formula & symmetry & system & functional & remark & result \\
\hline
CsKO2 & C2/c & Ca_{K} defect, 1-in-8 replacement & r2SCAN+D3(BJ) & - & net spin magnetisation per cell 1 Bohr magnetons; highest spin magnetic moment among all atomic sites 0.039 Bohr magnetons \\
ScCoC2 & - & (100) film, about 12 Å thick, with Fe for the outermost Co & r²SCAN & doubtful & magnetic moment 0.1 μB per atom \\
MnP-type vanadium monosulfide & - & (010) surface, t_film = 6.3 Å & GGA-PBEsol & - & DOS within ~0.2 eV of EF 0.991 states/eV per atom \\
LaScSe2 & R-3m & (11-20) surface, 4.0 Å film & r²SCAN & doubtful & DOS within ~0.2 eV of EF 0.898 states/eV per atom \\